DFT results

Within r2SCAN, KGaTeO5 [P-1] is found to have a ΔH_f of -1.6 eV per atom. MgCd2S3 (magnesium cadmium sulfide) [Imm2] was studied in r²SCAN+rVV10, where its ΔH_f equals -1.1 eV per atom. intermetallic NaScPt2Cd4 [P4/mmm] was studied in r2SCAN, where its ΔH_f equals -0.4 eV per atom. CuSeO4 (copper selenate) [Cmcm] was studied in r2SCAN, where its ΔH_f equals -0.7 eV per atom. In the lab, CuSeO4 (phase not stated) shows a formation enthalpy of -0.82971 eV/atom (single crystal, 298 K, solution calorimetry). Rb2HgF4 (rubidium mercury fluoride) [Amm2] was studied in HSE06, where its ΔH_f equals -2.2 eV per atom. Within r2SCAN, CrO2 (chromium dioxide) [R-3m] is found to have a ΔH_f of -2.0 eV per atom. As measured, CrO2 (P42/mnm) has a formation enthalpy of -598 kJ/mol (298 K). RbMgMnSb2 (rubidium magnesium manganese antimonide) [I-4m2] was studied in r2SCAN, where its ΔH_f equals -0.5 eV per atom. LaCoRuSi2 (lanthanum cobalt ruthenium silicide) [I-4m2] was studied in r2SCAN, where its ΔH_f equals -0.8 eV per atom.